Calculated properties

Task: estimate the rev-vdW-DF2//r²SCAN+rVV10 result for the reaction H(g) → H(surface) on rearranged form of bare C54-TiSi2(001), after adsorbing 7.7 H per nm² (cell area 1.57 nm²) (remark: not checked against measurements; a rebuilt layer, which a real surface needn't reach).
Answer: average reaction energy from zero to this coverage -2.61 eV

Q: What does PBEsol ΔSCF on r²SCAN+rVV10 geometries give for an N atom (bonded to 2 C and Si, and to Hf of the surface) of intact adsorbed trimethyl(pyrrolidino)silane on amorphous HfO2 with 6.7 OH per nm² (coverage 0.84 per nm²) (remark: not checked against measurements; one small patch, and a learned potential made the glass)?
A: The core-level N 1s binding-energy shift (relative to N bonded to 2 C and Si in gaseous SiMe3(NC4H8)) is -0.18 eV.

Task: estimate the rev-vdW-DF2//r²SCAN+rVV10 result for the reaction GeH4 → GeH3* + H* (with the H going to the surface's O, opening one of the surface's Si-O bonds) on amorphous SiO2 with 4.1 OH per nm² (1.45 nm² cell) (remark: not checked against measurements; one patch of a glass that a learned potential made; the reference surface relaxed to a lower form; the slab has a lower form).
Answer: adsorbed-product state energy with respect to the isolated reactants 0.55 eV

Q: What does ωB97M-V//ωB97X-D3(BJ) give for the gas-phase dissociation C2H2⁺ → CH⁺ + CH (parent molecule: acetylene) (remark: not checked against measurements)?
A: The reaction energy for dissociation at 0 K is 9.32 eV.

Q: What does LAK on r²SCAN geometries give for 3C-SiC (F-43m) with In on 3.7% of the Si sites (1.8×10²¹ cm⁻³) (periodic array of neutral dopants, at the undoped r2SCAN lattice, no spin-orbit coupling) (remark: not checked against measurements; its carriers are neither clearly free nor bound; the valence band edge is ill-defined)?
A: The shift of the lowest majority-spin VBM-derived level upon doping is -0.330 eV, the majority-spin VB edge spectral weight in the lowest split component is 42 %, the majority-spin VB edge shift (doped − undoped), second-lowest split level is 0.285 eV and the spectral weight of the second-lowest majority-spin level derived from the valence-band edge is 53 %.

Q: What does ωB97M-V/SMD//B3LYP-D4 give for the second intermediate in the aqueous oxidation of the Ge-Si bond of GeHF2-SiH3 (a cluster model of SiGe) by H2O2 (3 further explicit waters, etchant at 1 mol/L, multistep oxidation; at this point: with the bond broken and nothing in its place)?
A: The IAO charge on the central Ge atom is 0.62 e and the IAO charge q(Si) of the leaving atom is 1.03 e.

Task: estimate the ωB97M-V//PBE0-D3(BJ) in PySCF result for the gas-phase reaction CH3CHCHN(CH3)CH3 → HN(CH3)2 + CH3CCH (remark: not checked against measurements).
Answer: molar reaction enthalpy at 298 K 144.5 kJ mol⁻¹

Q: What does r2SCAN give for an O atom (bonded to 2 In, 1 Ga and 1 Zn; 3.03 Å from the defect) at interstitial H (charge -1; as a hydroxyl; nearest metals Zn at 2.4 Å, Zn at 2.5 Å, Zn at 2.6 Å, In at 2.6 Å and Ga at 2.8 Å) in amorphous InGaZnO4 (remark: such values missed their lab check; a learned potential made the glass; it may ionize in a larger cell; metals trap two of the electrons, and in HSE06 such forms are almost never as stable as charge +1)?
A: The electric quadrupole coupling constant C_Q of the O-17 nucleus is 1.81 MHz and the EFG asymmetry parameter η is 0.83.

Task: estimate the r²SCAN+rVV10 result for monoclinic (P21/c) ZrO2 with Sr on 3.12% of the cation sites and Mo on 3.12% of the cation sites (stress-free, one quasi-random Zr30SrMoO64 cell) (remark: not checked against measurements).
Answer: mean electronic dielectric constant 5.00

Task: estimate the binary-encounter-Bethe (BEB) theory on Hartree-Fock orbitals with an ωB97M-V threshold result for gaseous GeCl(NH2)3 (name: triaminochlorogermane) (remark: not checked against measurements).
Answer: total electron impact ionisation cross-section at 100 eV 13.0 Å², total electron impact ionisation cross-section at 200 eV 10.4 Å², total electron impact ionisation cross-section at 500 eV 6.09 Å² and total electron impact ionisation cross-section at 1000 eV 3.69 Å²

Task: estimate the r2SCAN result for zinc on the gallium site in α-gallium sesquioxide (q = -1).
Answer: smallest eigenvalue of the on-site force-constant matrix of Zn 7.5 eV/Å², middle eigenvalue of the on-site force-constant matrix of Zn 13.4 eV/Å² and largest eigenvalue of the on-site force-constant matrix of Zn 13.4 eV/Å²

Q: What does ωB97M-V/SMD//B3LYP-D4 give for the hydrolytic cleavage of Si–H by liquid water in the Si(SiH3)(SnH3)(OH)–H cluster representing SiGeSn (neat H₂O, direct path not via an adduct, 3 added explicit H₂O) (remark: this method missed its lab check)?
A: The Gibbs free energy of association of the separated reactants into the reactant complex at 25 °C is 14.0 kJ mol⁻¹, the transition-state Gibbs energy with respect to the separated reactants at 25 °C (Si-O bond forming, Si-H bond breaking, 3 hydrogen transfers) is 113.3 kJ mol⁻¹ and the product-complex free energy at 25 °C, referenced to the free reactants is -64.3 kJ mol⁻¹.

Q: What does r²SCAN+rVV10 give for Sr-doped ferroelectric ZrO2 (Pca21, 6.25% cation substitution, 3.12% of O sites vacant for charge compensation) with dopants filling adjacent (001) cation planes one after another (supercell of Zr30Sr2O62, σij = 0 for all components)?
A: The volume/cation is 34.42 Å^3 and the avg. polar displacement of anions vs. ideal fluorite lattice sites is 0.244 Å.

Q: What does PBE0-D3(BJ)//ωB97X-D3(BJ) give for the gas-phase ion-pair formation e⁻ + IrOF3 → IrOF2⁺ + F⁻ + e⁻ (remark: not checked against measurements)?
A: The thermodynamic energy threshold E_thr at 0 K is 10.10 eV.

Q: What does ωB97M-V/SMD//B3LYP-D4 with 12 explicit outer waters and a learned potential's vibrations give for the aqueous conversion of [LaF3(H2O)5] (square antiprismatic, singlet) to [LaF3(H2O)3] (octahedral, singlet) (H₂O(l) used to balance the equation) (remark: not checked against measurements; unsure by about 10 kJ/mol)?
A: The standard ΔG at 25 °C is 16.0 kJ mol⁻¹.

Task: estimate the optB88-vdW//r²SCAN+rVV10 result for the reaction H2 → H* + H* on clean (110) surface of copper (supercell area of 1.08 nm²) (remark: r2SCAN+rVV10 missed its lab check on barriers).
Answer: activation barrier from the adsorbed state 0.57 eV and ETS relative to the separated reactants 0.59 eV

Q: What does PBE0-D3(BJ) on r²SCAN+rVV10 geometries give for the reaction Si-N + HF → Si-F + H-N of one molecule with one Si-N bond in hydrogenated amorphous silicon carbonitride (a-SiCN:H, 21 at.% H, Si46N32C26H28 cell) (one typical 1.79 Å Si–N bond, bonded neighbours: 3 N and 1 C for the target Si, 3 Si for the outgoing N, whose back-bonds lie at 116° and 120° to the bond) (remark: the glass is a bond-switching model; this glass's gap and easiest reactions may be those of defects; the attacked bond doesn't fully break; a higher saddle may lie on the way)?
A: The calculated transition-state band gap at Γ is 4.66 eV.

Task: estimate the HSE06 result for zinc on the silicon site in sinoite (disilicon dinitride oxide) (lowest-energy structure taken separately for each charge) (remark: the supercell may bias an open shell's anisotropy; not checked against measurements).
Answer: formation energy shift per percent of tensile biaxial (001) strain, q = -1, at EF = EV -169 meV/% and strain sensitivity of the charged-state formation energy at the VBM, q = -1, uniaxial tensile stress along [100], signed per unit tensile strain -104 meV/%

Q: What does r²SCAN+rVV10 give for bare RuAl(110) (1.00 nm² cell) (remark: r2SCAN+rVV10's magnetism here may be an artefact)?
A: The work function is 4.83 eV.

Q: What does HSE06 on r²SCAN geometries give for a Ga atom (neighbours O at 1.80, 1.87 and 1.92 Å; nearest metal Ga at 2.95 Å; 1.87 Å from the defect) with the most spin in its sphere at an O vacancy (charge +1; the missing O was bonded to 1 In, 1 Ga and 1 Zn; nearest metals Zn at 1.7 Å, Ga at 1.9 Å, In at 2.6 Å, Ga at 3.0 Å and Ga at 3.0 Å) in amorphous In-Ga-Zn-O (In:Ga:Zn = 1:3:2) (remark: not checked against measurements; a learned potential made the glass; this method's Ga and In couplings were 30 to 70% too small in two measured radicals; the isotropic part lacks core polarization; this form is never the stable one in HSE06)?
A: The ⁶⁹Ga isotropic hyperfine coupling constant is 1736 MHz, the ⁶⁹Ga principal HFCC (smallest in magnitude) is 1667 MHz, the principal value of A(⁶⁹Ga) with the second-largest magnitude is 1670 MHz and the ⁶⁹Ga hyperfine tensor eigenvalue of greatest magnitude is 1871 MHz.

Task: estimate the r²SCAN + SOC + Boltzmann transport with a constant mean free path result for ScRe2O6 (P21/c) (r2SCAN-optimized geometry with lattice parameters b < c < a) (remark: the same calculation in r2SCAN missed its lab check; so anisotropic that a polycrystal's value can lie far from the mean).
Answer: nH(295 K) from the magnitude of the mean Hall coefficient 0.785 ×10²² cm⁻³ and μH/λ at 295 K (mean free path λ in nm) 2.70 cm² V⁻¹ s⁻¹

Task: estimate the harmonic transition-state theory on rev-vdW-DF2 result for the reaction Ru(EtCp)(dmpd)* → Ru(CH3C(CH)CHC(CH2)CH3)(EtCp)* + H* on Ru(0001) precovered with 7.5 NH per nm² (1.59 nm² cell, dmpd: 2,4-dimethylpentadienyl) (remark: this method missed its lab check on clean surfaces' barriers; may be too fast, as any rise to the separated fragments isn't counted).
Answer: log₁₀ of the forward rate constant kf (s⁻¹) at 200 °C 7.9, log₁₀ of the forward rate constant kf (s⁻¹) at 300 °C 8.8 and log₁₀ of the forward rate constant kf (s⁻¹) at 400 °C 9.4

Task: estimate the harmonic transition-state theory on optB88-vdW//rev-vdW-DF2 result for the splitting of surface-bound SiI3OC(CH3)(CHC(CH3)(O)) into surface-bound acac and SiI3 fragments on the RuSi(110) slab (structure type CsCl) terminated by Ru and Si (acac: acetylacetonate) (remark: the same calculation in rev-vdW-DF2 missed its lab check on barriers; a lower, chelated state may have been missed; it probably has a faster way to split; only an estimate, as no saddle converged).
Answer: log₁₀ of the forward rate constant kf (s⁻¹) at 200 °C 5.2, log₁₀ of the forward rate constant kf (s⁻¹) at 300 °C 6.4 and log₁₀ of the forward rate constant kf (s⁻¹) at 400 °C 7.3

Task: estimate the ωB97M-V//r²SCAN+rVV10 result for the reaction N-H* + Hf(NMe2)4 → N-Hf(NMe2)3* + HNMe2 (Hf(NMe2)4 = tetrakis(dimethylamido)hafnium) at a full inhibitor layer of (dimethylamino)trimethylsilane (bound by SiMe3(NMe2) + H* → SiC3H9* + C2H7N; 2.0 per nm²) on OH/NH-covered β-Si3N4(0001), with 6.0 OH nm⁻² and 6.0 NH nm⁻² (supercell area of 1.50 nm²) (remark: not checked against measurements; from a constrained structure, not a true saddle; the slab has a lower form).
Answer: ETS relative to the separated reactants 4.90 eV, activation barrier from the adsorbed state 5.50 eV and shift of the transition-state energy by the inhibitor, inhibited less uninhibited surface, each at its best site 5.30 eV